First-principles data

Crystal; Symmetry; Functional; V/N [Å^3/atom]
Hf7Si; Im-3m, no. 229; r²SCAN; 20.9